First-principles data

| Crystal | Space group | System | Functional | Remark | Result |
|---|---|---|---|---|---|
| tantalum nitride Ta4N5 | I4/m, no. 87 | interstitial B (B_i) diffusion, slowest diffusion direction, parallel to the (001) plane | r²SCAN + harmonic transition-state theory | not checked against measurements; the barrier for three-dimensional diffusion is at rougher settings; one hop wasn't confirmed by a DFT saddle, so a barrier may be higher; a lower path may have been missed; most of the impurity would be trapped at vacancies, so a measured diffusivity would be lower | log₁₀ D (D in m²/s) at 100 °C -52.8; log₁₀ D (D in m²/s) at 400 °C -32.0; log₁₀ D (D in m²/s) at 800 °C -22.4; diffusion E_a (local Arrhenius slope, 400 °C) 3.44 eV; log₁₀ of the diffusivity prefactor in m²/s at 400 °C -6.2 |
| molybdenum monocarbide | P-6m2, no. 187 | interstitial F (F_i) diffusion, kick-out path with F replacing lattice C, slowest axis, lying in the (001) plane | r²SCAN + harmonic transition-state theory | not checked against measurements; most of the impurity would be trapped at vacancies, so a measured diffusivity would be lower | log₁₀ D (D in m²/s) at 100 °C -42.1; log₁₀ D (D in m²/s) at 400 °C -26.3; log₁₀ D (D in m²/s) at 800 °C -19.0; diffusion E_a (local Arrhenius slope, 400 °C) 2.61 eV; log₁₀ of the diffusivity prefactor in m²/s at 400 °C -6.7 |
| an extra H atom in amorphous Cu60Zr40 | - | mean over cells, no tunneling | PBEsol + harmonic transition-state theory on rescaled r²SCAN geometries and vibrations | the same calculation in r2SCAN missed its lab check on diffusion barriers; for H in metallic glasses such barriers are mostly above the measured ones; a learned potential made the glass; may be off by several orders of magnitude | log10 diffusivity (m²/s, 25 °C) -18.7; log10 diffusivity (m²/s, 100 °C) -16.2; log10 diffusivity (m²/s, 400 °C) -11.8 |
| osmium | P6_3/mmc, no. 194 | interstitial N (N_i) diffusion, slowest diffusion direction, parallel to the (001) plane | PBEsol + harmonic transition-state theory on rescaled r²SCAN geometries and vibrations | the same calculation in r2SCAN missed its lab check on diffusivities; reaching this path from the most stable site may cost more | log₁₀ D (D in m²/s) at 100 °C -27.7; log₁₀ D (D in m²/s) at 400 °C -18.1; log₁₀ D (D in m²/s) at 800 °C -13.6; diffusion E_a (local Arrhenius slope, 400 °C) 1.60 eV; log₁₀ of the diffusivity prefactor in m²/s at 400 °C -6.1 |
| tantalum disilicide | P6_222, no. 180 | interstitial B (B_i) diffusion, direction of minimum diffusion coefficient: [001] | r²SCAN + harmonic transition-state theory | not checked against measurements; most of the impurity would be trapped at vacancies, so a measured diffusivity would be lower | log₁₀ D (D in m²/s) at 100 °C -35.4; log₁₀ D (D in m²/s) at 400 °C -22.2; log₁₀ D (D in m²/s) at 800 °C -16.1; diffusion E_a (local Arrhenius slope, 400 °C) 2.18 eV; log₁₀ of the diffusivity prefactor in m²/s at 400 °C -5.8 |
| additional Ar atom in a-Ta2N | - | mean of per-cell values, not corrected for tunneling | PBEsol + harmonic transition-state theory on rescaled r²SCAN geometries and vibrations | not checked against measurements; the glass itself settled at a site, which makes this unsure; the chain of hops may not join up in DFT; mostly host atoms move at a saddle, so the prefactor is poor; a most stable site has a host atom moved to another place, and a lower one may have been missed; leaves out a cell with no converged saddle; for H in metallic glasses such barriers are mostly above the measured ones; a learned potential made the glass; may be off by several orders of magnitude | log10 diffusivity (m²/s, 25 °C) -92.0; log10 diffusivity (m²/s, 100 °C) -74.9; log10 diffusivity (m²/s, 400 °C) -44.6 |
| zirconium disilicide | Cmcm, no. 63 | interstitial B (B_i) diffusion, B on the Si site with that Si atom displaced, slowest direction, along [010] | PBEsol + harmonic transition-state theory on rescaled r²SCAN geometries and vibrations | not checked against measurements; one saddle of the network is mostly a move of host atoms, with an assumed prefactor; an unconverged hop may be higher; most of the impurity would be trapped at vacancies, so a measured diffusivity would be lower | log₁₀ D (D in m²/s) at 100 °C -23.4; log₁₀ D (D in m²/s) at 400 °C -15.7; log₁₀ D (D in m²/s) at 800 °C -12.1; diffusion E_a (local Arrhenius slope, 400 °C) 1.28 eV; log₁₀ of the diffusivity prefactor in m²/s at 400 °C -6.1 |
| vanadium disilicide | P6_222, no. 180 | interstitial O (O_i) diffusion, direction of minimum diffusion coefficient: [001] | RPBE + harmonic transition-state theory on rescaled r²SCAN geometries and vibrations | not checked against measurements; a lower path may have been missed | log₁₀ D (D in m²/s) at 100 °C -15.1; log₁₀ D (D in m²/s) at 400 °C -11.3; log₁₀ D (D in m²/s) at 800 °C -9.5; diffusion E_a (local Arrhenius slope, 400 °C) 0.64 eV; log₁₀ of the diffusivity prefactor in m²/s at 400 °C -6.5 |
| an extra H atom in amorphous W64B20N16 | - | mean over cells, no tunneling | r²SCAN + harmonic transition-state theory | not checked against measurements; for H in metallic glasses such barriers are mostly above the measured ones; a learned potential made the glass; may be off by several orders of magnitude | log10 diffusivity (m²/s, 25 °C) -22.7; log10 diffusivity (m²/s, 100 °C) -19.4; log10 diffusivity (m²/s, 400 °C) -13.6 |
| titanium trialuminide | I4/mmm, no. 139 | interstitial Br (Br_i) diffusion, Br on the Al site with that atom kicked out in the ground state, along the fastest diffusion direction, in the (001) plane | RPBE + harmonic transition-state theory on rescaled r²SCAN geometries and vibrations | not checked against measurements; one saddle of the network is mostly a move of host atoms, with an assumed prefactor; most of the impurity would be trapped at vacancies, so a measured diffusivity would be lower | log₁₀ D (D in m²/s) at 100 °C -20.9; log₁₀ D (D in m²/s) at 400 °C -15.0; log₁₀ D (D in m²/s) at 800 °C -12.1; diffusion E_a (local Arrhenius slope, 400 °C) 0.99 eV; log₁₀ of the diffusivity prefactor in m²/s at 400 °C -7.5 |
| additional S atom in a-TaN | - | mean of per-cell values, not corrected for tunneling | RPBE + harmonic transition-state theory on rescaled r²SCAN geometries and vibrations | not checked against measurements; the glass itself settled at a site, which makes this unsure; the glass itself settled at a saddle, which makes this unsure; a most stable site has a host atom moved to another place, and a lower one may have been missed; one hop may have a higher saddle; leaves out a cell with no converged saddle; for H in metallic glasses such barriers are mostly above the measured ones; a learned potential made the glass; may be off by several orders of magnitude | log10 diffusivity (m²/s, 25 °C) -84.3; log10 diffusivity (m²/s, 100 °C) -68.8; log10 diffusivity (m²/s, 400 °C) -41.2 |
| columbium carbide | Fm-3m, no. 225 | interstitial B (B_i) diffusion | PBEsol + harmonic transition-state theory on rescaled r²SCAN geometries and vibrations | not checked against measurements; most of the impurity would be trapped at vacancies, so a measured diffusivity would be lower | log₁₀ D (D in m²/s) at 100 °C -27.1; log₁₀ D (D in m²/s) at 400 °C -18.1; log₁₀ D (D in m²/s) at 800 °C -13.9; diffusion E_a (local Arrhenius slope, 400 °C) 1.50 eV; log₁₀ of the diffusivity prefactor in m²/s at 400 °C -6.9 |
| pentatitanium trisilicide | P6_3/mcm, no. 193 | interstitial S (S_i) diffusion, along [001], the fastest diffusion direction | RPBE + harmonic transition-state theory on rescaled r²SCAN geometries and vibrations | not checked against measurements; a lower path may have been missed | log₁₀ D (D in m²/s) at 100 °C -48.2; log₁₀ D (D in m²/s) at 400 °C -29.5; log₁₀ D (D in m²/s) at 800 °C -20.8; diffusion E_a (local Arrhenius slope, 400 °C) 3.10 eV; log₁₀ of the diffusivity prefactor in m²/s at 400 °C -6.3 |
| TiSi | Pnma | He migration by the interstitial mechanism, in the fastest direction, along [010] | r²SCAN + harmonic transition-state theory | not checked against measurements | log₁₀ D (D in m²/s) at 100 °C -11.8; log₁₀ D (D in m²/s) at 400 °C -9.7; log₁₀ D (D in m²/s) at 800 °C -8.7; diffusion E_a (local Arrhenius slope, 400 °C) 0.35 eV; log₁₀ of the diffusivity prefactor in m²/s at 400 °C -7.0 |
| tungsten hemicarbide | P-31m, no. 162 | interstitial F (F_i) diffusion, direction of minimum diffusion coefficient: [001] | r²SCAN+rVV10 + harmonic transition-state theory on rescaled r²SCAN geometries and vibrations | not checked against measurements; most of the impurity would be trapped at vacancies, so a measured diffusivity would be lower; reaching this path from the most stable site may cost more | log₁₀ D (D in m²/s) at 100 °C -40.2; log₁₀ D (D in m²/s) at 400 °C -25.3; log₁₀ D (D in m²/s) at 800 °C -18.4; diffusion E_a (local Arrhenius slope, 400 °C) 2.47 eV; log₁₀ of the diffusivity prefactor in m²/s at 400 °C -6.9 |
| CNTi2 | I4_1/amd, no. 141 | interstitial Cl (Cl_i) diffusion, stable site: Cl in place of C, C pushed out, slowest path inside the (001) plane | RPBE + harmonic transition-state theory on rescaled r²SCAN geometries and vibrations | not checked against measurements; the lowest interstitial has a host atom off its site, which may take a high barrier to reach; in the undisturbed crystal it would dissolve less, bind to vacancies much more strongly and perhaps move faster; the small cell strains the interstitial, raising its energy; the small cell strains the saddle, raising its energy; a lower path may have been missed; most of the impurity would be trapped at vacancies, so a measured diffusivity would be lower; reaching this path from the most stable site may cost more | log₁₀ D (D in m²/s) at 100 °C -63.6; log₁₀ D (D in m²/s) at 400 °C -38.6; log₁₀ D (D in m²/s) at 800 °C -27.1; diffusion E_a (local Arrhenius slope, 400 °C) 4.15 eV; log₁₀ of the diffusivity prefactor in m²/s at 400 °C -7.6 |